{"formula": "rhombohedral NiLaO3", "case": "Te_Ni center, 7.14% Te", "xc": "r2SCAN", "unit cell dimension a [Å]": 5.511, "c-axis lattice parameter [Å]": 13.18, "⟨d⟩ from the doped site to its 6 NNs [Å]": 1.909, "relative change in volume per atom [%]": 2.538}
{"formula": "zinc-blende MgSe", "sg": "F-43m", "case": "Mo_Mg center, 1 in 27", "xc": "PBEsol", "substitution energy [eV]": 5.08}
{"formula": "monoclinic CoFe5", "sg": "P2/m", "xc": "r2SCAN", "B0 [GPa]": 192}
{"formula": "tetragonal Au3Hf2", "sg": "P4/nmm", "case": "(101) face, 10.2 Å film", "xc": "r2SCAN", "work function [eV]": 3.88}
{"formula": "Hf3Fe2In3", "sg": "P31m", "xc": "BLYP", "DOS within ~0.4 eV of EF [states/eV per atom]": 0.786}
{"formula": "orthorhombic SnPd2P", "sg": "Pnma", "case": "(100) face, 13.8 Å film", "xc": "r²SCAN+SOC", "DOS within ~0.2 eV of EF [states/eV per atom]": 0.386}
{"formula": "BaSr2V2O8", "sg": "R3m", "xc": "MS0", "hole eff. mass (directional harmonic avg.) [m0]": 2.425}
{"formula": "trigonal WNbSi3C5", "sg": "P3m1", "case": "Ta_Nb center, 1 in 4", "xc": "BLYP", "DOS within ~0.4 eV of EF [states/eV per atom]": 0.303}